First-principles data

Q: What does r2SCAN+SOC give for the (100) surface of ZrIn3 (space group I4/mmm) (4.2 Å film)?
A: The electronic density of states near the Fermi level (within about 0.2 eV) is 0.779 states/eV per atom.

Task: estimate the r2SCAN+D3(BJ) result for the (101̄0) facet of hexagonal La₆ZnBi₂ (space group P6̄2m, hexagonal) (7.5 Å slab).
Answer: electronic density of states near the Fermi level (within about 0.2 eV) 1.633 states/eV per atom